Calculated properties

Task: estimate the MACE-MPA-0 (machine-learned potential) result for ordered GaAl0.5In0.5O3 (space group R3).
Answer: enthalpy of formation -2.18 eV/atom

Q: What does PET-MAD-S 1.6 (machine-learned potential) give for HfC (hafnium carbide) (space group P6_3mc) (remark: doubtful: the cell is unstable against strain in DFT)?
A: The arithmetic mean of the Voigt and Reuss shear moduli is 47.55 GPa, the Hill-averaged Young's modulus is 129.4 GPa, the elastic modulus C11 is 245.5 GPa, the elastic modulus C12 is 222.1 GPa, the elastic modulus C13 is 64.40 GPa and the elastic modulus C33 is 237.0 GPa.
Experiment gives HfC (rock salt, Fm-3m) a shear modulus of 179 GPa and a Young's modulus of 424 GPa.

Q: What does DFT-r2SCAN give for Ag3 Au3 Sn2 (space group P-6m2)?
A: The volume per atom is 19.0 Å³ per atom.

Task: estimate the DFT-PBEsol result for B1 In1 P2 (space group P3m1) (uniaxially strained by +1% along [0001]).
Answer: density of states within about 0.2 eV of the Fermi energy 0.161 states/eV per atom, mean magnitude of the group velocity on the Fermi surface 3.944 10⁵ m/s, E_strain 1.270 meV/atom and uniaxial stress (tension positive) 2.227 GPa